Simulation summary

Crystal	Space group	System	Method	Remark	Result
AgGaTeSe	Cc	(0 1 0) surface plane, GaSe-terminated, with AgTe beneath, from the bulk band edges	HSE06	-	ionization potential 5.67 eV
KCrP2S7	C2	(1 0 -1) surface plane, S-terminated, with S, P, S, KCrS3, S and P beneath	r2SCAN	-	computed E_g(surface) 1.92 eV
KNdW2O8	C2/m	(1 1 -1) surface plane, O-terminated, with O beneath	r2SCAN	-	surface formation energy 0.64 J/m²
La2ZnPdO6	P21/c	nitrogen on the oxygen site, crystallographic site 4e, x/a = 0.26, y/b = 0.71, z/c = 0.04	r²SCAN with HSE06 band edges	-	photoluminescence linewidth at 300 K for recombination of a valence-band hole with the defect in charge state -1 0.42 eV
Y4Pd3Ge	Pmm2	(0 0 1) surface plane, Y-terminated, with Pd and Ge beneath	r2SCAN	-	work function Φ 3.18 eV
ScIn(BO3)2	R-3	(01-12) surface plane, terminated by half a plane of O, with half a plane of B2O2, half a plane of O and ScIn beneath, from the bulk band edges	r2SCAN	-	ionization potential 8.19 eV
HgGa4P4Se	R3m	antisite selenium on the phosphorus sublattice, Wyckoff position 3a at (0, 0, 0.05), chemical potentials most favourable to the defect	r²SCAN with HSE06 band edges	further charges may be stable	defect formation energy ΔH_D,q (q = +1, E_F = E_V) -0.17 eV; defect formation energy ΔH_D,q (q = -1, E_F = E_V) 2.96 eV
Ca4(CN2)N2	Pnma	(1 0 1) surface plane, Ca-terminated, with N, N (out of CN), Ca, C (out of CN) and N beneath, from the bulk band edges	HSE06	-	electron affinity χ 0.37 eV